Within LDA, a sheet of ZrPtS2Se2 (-0.75% biaxial strain in its plane) is found to have a mean electron mass of 0.40 m_e.
Within PBE0, trigonal GaTlSeTe [No. 156] is found to have a computed smallest direct gap of 0.376 eV.
rhombohedral ordered In0.5Al0.5As0.5Sb0.5 [No. 160] was studied in PBEsol, where its lattice constant a equals 4.306 Å, its lattice constant c equals 21.33 Å, its density equals 4.923 g/cm³, its mean distance to the nearest neighbour equals 2.611 Å, its shortest distance from Al to its first shell of neighbours equals 2.575 Å and its longest distance from Al to its first shell of neighbours equals 2.657 Å.
Within PET-OMat-S+D3(BJ) (machine-learned potential), rhombohedral ordered Mg0.5Zn0.5Se [No. 160] is found to have a bulk modulus of 55 GPa.
GaAl2BN4 [Pm] was studied in HSEsol, where its computed smallest direct gap equals 5.016 eV.
hexagonal CoSe [No. 194] (under an applied pressure of 3 GPa) was studied in PBEsol, where its lattice constant a equals 3.529 Å, its lattice constant c equals 5.074 Å, its density equals 8.370 g/cm³ and its mean distance to the nearest neighbour equals 2.400 Å. In experiments on CoSe (NiAs type, P63/mmc) at ambient pressure, a = 3.63, c = 5.3 Å. In experiments on CoSe (freboldite, P63/mmc) at ambient pressure, the density is 7.56 g/cm³ (X-ray density).
LuAuSn [F-43m] was studied in PBEsol, where its energy of formation equals -0.8 eV/atom.
Within PBE, a sheet of YCl3 (in-plane ε_xx = ε_yy = +0.75%) (remark: doubtful) is found to have a mean electron mass of 2.47 m_e.